Simulation summary

alpha-RuI3 (R-3), freestanding sheet, 1-layer-thick film / rVV10 / formation energy: -0.34 eV/atom
PtPdTe3Se (P3m1), freestanding sheet, 1-layer-thick film / MACE-MPA-0 (machine-learned potential) (remark: doubtful: it includes the strain energy of another functional's geometry) / formation energy: -0.33 eV/atom
InAl3P3Sb (Pm) / PBEsol / formation energy: -0.31 eV/atom
Rh3Cu2Ag2 (Cmcm) / MACE-MPA-0 (machine-learned potential) / formation energy: 0.15 eV/atom
Ti2Cr2C3 (C2/m) / r2SCAN / formation energy: -0.57 eV/atom
MgGa (Cmcm) / optB86b-vdW (remark: doubtful: it includes the strain energy of another functional's geometry) / formation energy: -0.17 eV/atom [measured: MgGa (I41/a): formation enthalpy = -26 kJ/mol (referred to solid Mg and solid Ga)]
Sc3Hf2NbN6 (C2/m) / HSE06 (remark: doubtful: it includes the strain energy of another functional's geometry) / formation energy: -1.87 eV/atom
In2Ga2STe5 (Cm) / PBEsol / formation energy: -0.29 eV/atom